β-MnS [F4̄3m]; r²SCAN; shear modulus: 18 GPa; Young's modulus: 49 GPa
InPF₆ [R3̄], (31̄2̄1) slab; r²SCAN; surface energy: 0.12 J/m²
PdH₂TeO₆ [P1], (001) slab; r²SCAN+rVV10; surface energy: 0.40 J/m²
CdZnGe₂N₄ [Pc]; HSE06+D3; energy of formation: -0.20 eV per atom
Ga₃BAs₄ [Pmn2₁]; r²SCAN; energy of formation: -0.29 eV per atom
MnIn15Te7Se16I [Cm]; r²SCAN+rVV10; volume: 33.9 Å³ per atom
BaTiW₂₉Al₄Ge₂B₃₂ [Cmmm]; r²SCAN; surface energy of the lowest termination of the easiest face: 0.61 J/m²; work function of the lowest termination of the easiest face: 1.44 eV
Ba₂PdGe₂Si [Pmm2]; r²SCAN+rVV10; density: 5.82 g/cm³; energy above competing phases: 43 meV/atom; cohesive energy: 4.33 eV/atom; states at Fermi level: 0.41 per eV per atom
Fe₂O₃ [Pbca]; r²SCAN; density: 5.39 g/cm³; energy above competing phases: 36 meV/atom; cohesive energy: 5.22 eV/atom [experiment: Fe2O3 (R-3c): cohesive energy = 4.97 eV per atom; Fe2O3 (trigonal, R-3c): density = 5240 kg/m³ (293 K)]
C₄N₅S₃ [P2₁/c], Hᵢ defect; r²SCAN+rVV10, against HSE06's band edges; defect's deepest level, from the nearer band edge: 0.13 eV; defect's donor level, below the conduction-band bottom: 0.13 eV; formation energy of interstitial H⁺ at the valence-band top: -0.06 eV
K2OsO3 [Immm]; r²SCAN+rVV10; energy of formation: -1.44 eV per atom
Pa₃SbN₄ [R3̄m]; r²SCAN; energy of formation: -1.78 eV per atom